Simulation summary

* amorphous InGaO_x (In/Ga = 1/5), Ga atom (bonded to 4 O at 1.82 to 1.89 Å), quenched sample no. 1, free of defects: HSE06 on r²SCAN geometries (remark: such values missed their lab check; a learned potential made the glass) ⁷¹Ga quadrupolar coupling constant C_Q -15.7 MHz
* amorphous mixed oxide of indium, gallium and zinc in the atomic proportions 3:1:2, Ga atom (bonded to 5 O; 3.90 Å from the defect) at an O vacancy holding one H (charge -1; as H on metal; the missing O was bonded to 3 In and 1 Zn; nearest metals In at 1.7 Å, In at 2.1 Å, In at 2.5 Å, In at 2.7 Å and Zn at 3.7 Å): HSE06 on r²SCAN geometries (remark: such values missed their lab check; a learned potential made the glass; it may ionize in a larger cell; metals trap two of the electrons, and in HSE06 such forms are almost never as stable as charge +1) ⁷¹Ga quadrupolar coupling constant C_Q -20.9 MHz
* amorphous In-Ga oxide (In:Ga = 1:2), Ga atom (neighbours O at 1.83, 1.87 and 1.88 Å; H at 1.59 Å; nearest metal In at 2.87 Å; 1.59 Å from the defect) at an O vacancy holding one H (charge +1; as H on metal; the missing O was bonded to 1 In and 2 Ga; nearest metals Ga at 1.9 Å, Ga at 2.0 Å, In at 2.3 Å, In at 3.3 Å and Ga at 3.5 Å): HSE06 on r²SCAN geometries (remark: such values missed their lab check; a learned potential made the glass) ⁷¹Ga quadrupolar coupling constant C_Q -22.0 MHz, quadrupolar asymmetry parameter ηQ 0.46
* low-density amorphous InGaZnO₄ (4.75 g/cm³), Ga atom (bonded to 4 O; 3.49 Å from the defect) at interstitial H (charge -1; as H on metal; nearest metals Ga at 1.5 Å, In at 3.0 Å, Ga at 3.2 Å, Ga at 3.4 Å and Ga at 3.5 Å): r²SCAN (remark: such values missed their lab check; a learned potential made the glass; usually not the lowest form at this charge) ⁷¹Ga quadrupolar coupling constant C_Q 8.2 MHz, quadrupolar asymmetry parameter ηQ 0.42
* amorphous mixed oxide of indium, gallium and zinc in the atomic proportions 2:2:1, Ga atom (bonded to 6 O; 3.55 Å from the defect) at interstitial H (charge -1; as H on metal; nearest metals Zn at 1.8 Å, In at 1.8 Å, Ga at 2.5 Å, Ga at 3.1 Å and In at 3.2 Å): HSE06 on r²SCAN geometries (remark: such values missed their lab check; a learned potential made the glass; usually not the lowest form at this charge) ⁷¹Ga quadrupolar coupling constant C_Q -23.5 MHz
* amorphous GaZnO_x (Ga/Zn = 1/1), Ga atom (bonded to 4 O; 3.56 Å from the defect) at interstitial H (charge -1; as H on metal; nearest metals Ga at 1.6 Å, Ga at 2.2 Å, Ga at 3.0 Å, Zn at 3.1 Å and Zn at 3.3 Å): HSE06 on r²SCAN geometries (remark: such values missed their lab check; a learned potential made the glass; usually not the lowest form at this charge) ⁷¹Ga quadrupolar coupling constant C_Q 13.3 MHz
* amorphous In-Ga-Zn oxide (In:Ga:Zn = 1:4:1), Ga atom (bonded to 4 O at 1.83 to 1.89 Å) (the 2nd highest in coupling of 3 such), defect-free, quenched sample 2: r²SCAN with semicore states (remark: such values missed their lab check; a learned potential made the glass) ⁷¹Ga quadrupolar coupling constant C_Q 14.7 MHz
* amorphous mixed oxide of indium, gallium and zinc in the atomic proportions 3:2:1, Ga atom (bonded to 4 O at 1.81 to 1.90 Å), quenched sample no. 2, free of defects: r²SCAN (remark: such values missed their lab check; a learned potential made the glass) ⁷¹Ga quadrupolar coupling constant C_Q 17.6 MHz, quadrupolar asymmetry parameter ηQ 0.63
* non-crystalline Ga₂O₃, Ga atom (bonded to 5 O at 1.81 to 2.25 Å), quenched sample no. 1, free of defects: r²SCAN (remark: such values missed their lab check; a learned potential made the glass) ⁷¹Ga quadrupolar coupling constant C_Q 21.5 MHz, quadrupolar asymmetry parameter ηQ 0.89
* amorphous In-Ga-Zn oxide (In:Ga:Zn = 1:3:2), Ga atom (bonded to 4 O; 3.45 Å from the defect) at interstitial H (charge -1; as a hydroxyl; nearest metals Ga at 2.4 Å, Ga at 2.5 Å, Ga at 2.5 Å, Ga at 2.7 Å and In at 3.3 Å): r²SCAN (remark: such values missed their lab check; a learned potential made the glass; it may ionize in a larger cell; metals trap two of the electrons, and in HSE06 such forms are almost never as stable as charge +1) ⁷¹Ga quadrupolar coupling constant C_Q 17.7 MHz, quadrupolar asymmetry parameter ηQ 0.17
* amorphous mixed oxide of indium, gallium and zinc in the atomic proportions 1:1:4, Ga atom (bonded to 4 O at 1.83 to 1.88 Å), quenched sample no. 4, free of defects: r²SCAN (remark: such values missed their lab check; a learned potential made the glass) ⁷¹Ga quadrupolar coupling constant C_Q -15.7 MHz, quadrupolar asymmetry parameter ηQ 0.39